Computed values

With RPBE, we obtain for the (111) surface of palladium (Pd) (8.9 Å film) (remark: doubtful: it includes the strain energy of another functional's geometry) a surface energy of 1.04 J/m². In experiments on Pd (fcc, Fm-3m), the mean surface energy is 2.1 J/m².

With PW91, we obtain for the (110) surface of half-Heusler hafnium nickel stannide (8.6 Å film) (remark: doubtful: it includes the strain energy of another functional's geometry) a surface energy of 2.02 J/m².

With DFT (r2SCAN), we obtain for the (112̄0) surface of InAlPAs (#160) (8.2 Å film) (remark: doubtful: it includes the strain energy of another functional's geometry) a surface energy of 0.66 J/m².

Calculations on the (110) surface of aluminium arsenide (AlAs) (18.1 Å film) with MACE-MPA-0 (machine-learned potential) yield a surface energy of 0.65 J/m².

With DFT-PBEsol, we obtain for the (110) surface of L10-ordered MnGa (3.8 Å film) a surface energy of 1.74 J/m².

With DFT-PBE, we obtain for the (112̄0) surface of MgZn₃S₃Se (#160) (7.9 Å film) a surface energy of 0.37 J/m².

Calculations on the (100) surface of La₄BiSb (#107) (9.4 Å film) with SevenNet-0 (machine-learned potential) yield a surface energy of 0.49 J/m².

With PW91, we obtain for the (101) surface of phi-AgIn2 (I4/mcm) (8.9 Å film) (remark: doubtful: it includes the strain energy of another functional's geometry) a surface energy of 0.42 J/m².

With DFT-PBE, we obtain for the (110) surface of indium metal (In) (#229) (16.2 Å film) a surface energy of 0.29 J/m². Measurements on In (I4/mmm) find a mean surface energy of 0.674 J/m² (high temperature, near melting point).

With DFT-PBEsol, we obtain for the (110) surface of lithium fluoride (LiF) (21.3 Å film) a surface energy of 0.83 J/m². In experiments on LiF (Fm-3m), the surface energy is 0.34 J/m² (single crystal, solid-vapour).

Calculations on the (110) surface of Au (Im-3m) (9.2 Å film) with DFT-PBEsol yield a surface energy of 1.05 J/m². When Au (fcc, Fm-3m) is measured, the mean surface energy is 1.4 J/m².

Calculations on the (001) surface of pyrite palladium diselenide (6.1 Å film) with DFT (LDA) yield a surface energy of 0.43 J/m².

With LAK, we obtain for the (11-20) surface of InGaAlAs3 (P3m1) (8.2 Å film) (remark: doubtful: it includes the strain energy of another functional's geometry) a surface energy of 0.65 J/m².

With WC, we obtain for the (001) surface of rock-salt vanadium(IV) carbide (#225) (22.6 Å film) (remark: doubtful: it includes the strain energy of another functional's geometry) a surface energy of 1.47 J/m². Measurements on VC (Fm-3m) find a mean surface energy of 1.35 J/m².

With MEAM (force field), we obtain for the (101̄1) surface of cobalt monoaluminide (CoAl) (#166) (4.7 Å film) a surface energy of 1.33 J/m².

With DFT-PBE, we obtain for the (112̄0) surface of thallium bismuth disulfide (TlBiS₂) (#166) (8.3 Å film) a surface energy of 0.23 J/m².

With rSCAN, we obtain for the (100) surface of GeSiO4 (Cmmm) (9.2 Å film) (remark: doubtful: it includes the strain energy of another functional's geometry) a surface energy of 1.46 J/m².

Calculations on the (0001) surface of Pt₂Bi₃Sb (#148) (7.9 Å film) with DFT-PBE (remark: doubtful: it includes the strain energy of another functional's geometry) yield a surface energy of 0.44 J/m².

With EAM (force field), we obtain for the (110) surface of W₄Mo₃ (#139) (8.9 Å film) a surface energy of 2.41 J/m².

Calculations on the (0001) surface of ilmenite-type ZnSnO3 (R-3) (19.1 Å film) with PET-OMat-S (machine-learned potential) yield a surface energy of 0.35 J/m².

Calculations on the (001) surface of W₂MoSi₆ (#21) (6.6 Å film) with SCAN (remark: doubtful: it includes the strain energy of another functional's geometry) yield a surface energy of 2.29 J/m².

With revPBE+D3, we obtain for the (110) surface of zinc-blende ZnS (#216) (7.7 Å film) (remark: doubtful: it includes the strain energy of another functional's geometry) a surface energy of 0.70 J/m².

Calculations on the (101̄1) surface of rhombohedral elemental bismuth (#166) (15.1 Å film) with PET-OMAD-S (machine-learned potential) yield a surface energy of 0.33 J/m². Experimentally, Bi (phase not stated) has a mean surface energy of 0.55 J/m² (523 K).

With DFT (r2SCAN), we obtain for the (110) surface of RuCoNiAl (#216) (8.1 Å film) (remark: doubtful: it includes the strain energy of another functional's geometry) a surface energy of 2.13 J/m².